Computed values

crystal  case  method  remark  result
unsaturated bond on a Si atom bonded to three O atoms, close to the interface of SiO2 on Si0.5Ge0.5(001) strained to match Si  3.6 Å into the amorphous SiO2 from interface 2, total charge 0, reaction: Si-H + H′2 → Si-H′ + HH′  HISS + transition-state theory with a kT/h prefactor  one path at one site in one model; an end point may not be fully relaxed; the same calculation in HSE06 missed its lab check  log₁₀ of the forward reaction rate (s⁻¹) including zero-point energy at 125 °C -18.8; log₁₀ of the forward reaction rate (s⁻¹) including zero-point energy at 400 °C -5.6; base-10 logarithm of the reverse rate constant (s⁻¹) including zero-point energy at 125 °C -22.5; base-10 logarithm of the reverse rate constant (s⁻¹) including zero-point energy at 400 °C -7.8
aminated monoclinic HfO2(001), with 3.8 bridging NH2 and 3.8 bridging OH per nm²  surface Hf atom (bonded to 5 O and N, and to Cl of the adsorbate; 1.2 Å below the adsorbate-free surface's top heavy atom) beside reacted HCl (split into Cl (on Hf) and H (on O)), coverage 0.95 per nm²  PBEsol ΔSCF on r2SCAN+rVV10 geometries  its lab check passed, but had no case like this; the surface is metastable, as it has a lower form; its calibration, in a metal, may not carry over; other products may be lower; less sure for a transition metal in a compound  binding energy Eb of the hafnium 4f7/2 level with respect to the vacuum level of the surface without adsorbates (calibrated to one measured line) 20.58 eV